Calculated properties

Within SevenNet-0 (machine-learned potential), Ge2 Pb1 Si1 (space group P3m1) (ε_[0001] = -1.5%, uniaxial) is found to have a ΔE vs. the undeformed cell of 0.691 meV/atom and a σ (uniaxial, tension positive) of -0.526 GPa.
Eu1 O6 Pb1 Ti2 (space group P4/mmm) was studied in revTPSS (remark: doubtful), where its density of states N(E) averaged over approximately EF ± 0.2 eV equals 0.629 states/eV per atom and its spin polarization around the Fermi energy equals 70.61 %.
Within SevenNet-l3i5 (machine-learned potential), Ag1 Cu5 I6 (space group Pm) (ε_[010] = +1.5%, uniaxial) is found to have a cell volume per atom of 29.2 Å³/atom.
Ba2 Ga1 Nb1 O6 (space group Pmm2) was studied in PBE, where its formation energy from the elements equals -2.62 eV atom⁻¹.
Within r2SCAN, Tl6SiGeF14 (space group Cmmm) (at 3 GPa) is found to have an electron effective mass of 0.48 mₑ.
Ga1 Mn1 Ni1 Pt1 (space group F-43m) was studied in PBE, where its density of states N(E) averaged over approximately EF ± 0.2 eV equals 0.624 states/eV per atom, its mean Fermi velocity ⟨vF⟩ equals 4.788 10⁵ m/s, its spin polarization around the Fermi energy equals -30.30 % and its max. atomic spin moment ms equals 3.605 μB.
Within PBEsol, ordered SrHf₀.₅Ti₀.₅O₃ (space group Pmm2) (-1.5% (100) biaxial strain) is found to have a cell volume per atom of 12.6 Å³/atom.
S1 Se3 Sn1 Zr1 (space group P3m1) (+1.2% (0001) biaxial strain) was studied in rev-vdW-DF2, where its hole effective mass (harmonic mean over directions) equals 0.602 mₑ, its ΔE vs. the undeformed cell equals 2.819 meV/atom and its mean in-plane stress σ∥ (positive = tensile) equals 1.506 GPa.
Pb3SnTi2O9 (space group P4/mmm) was studied in PBEsol, where its cell volume per atom equals 12.6 Å³/atom.
Ag1 Ca1 Y6 (space group P-6m2) was studied in PBE+SOC, where its computed bandgap energy equals 0.00 eV.
Within rev-vdW-DF2, BAs (boron arsenide) (space group Fmm2) (remark: doubtful) is found to have a b of 7.572 Å.
Within vdW-DF-C09, Ga1 Ge2 Sb1 Te5 (space group P3m1) is found to have a density of states N(E) averaged over approximately EF ± 0.2 eV of 0.263 states/eV per atom.